Calculated properties

When gaseous TiF4(OH2) (name: aquatetrafluorotitanium) is calculated with ωB97X-D3(BJ), the shortest Ti-F distance (center to ligand) is 1.751 Å, the longest Ti-F distance (center to ligand) is 1.771 Å, the Ti-O distance is 2.307 Å, the smallest F-Ti-F angle is 99 degrees, the largest F-Ti-F angle is 119 degrees and the smallest F-Ti-O angle is 78 degrees. When gaseous TiF4(PMe3)⁺ (doublet, in loosely held pieces, cation of: tetrafluoro(trimethylphosphine)titanium) is calculated with ωB97X-D3(BJ), the shortest Ti-F distance is 1.760 Å and the Ti-P distance is 4.170 Å. We ran ωB97X-D3(BJ) on gaseous TiF4(NCMe)⁺ (doublet, rearranged, cation of: (acetonitrile)tetrafluorotitanium) and found that its shortest Ti-F distance is 1.710 Å and its Ti-N distance is 2.048 Å. We ran ωB97X-D3(BJ) on gaseous TiF3(NH2)⁻ (doublet, anion of: amidotrifluorotitanium) and found that its shortest Ti-F distance (center to ligand) is 1.870 Å, its longest Ti-F distance (center to ligand) is 1.887 Å, its Ti-N distance is 1.972 Å, its smallest F-Ti-F angle is 106 degrees, its largest F-Ti-F angle is 117 degrees and its smallest F-Ti-N angle is 107 degrees.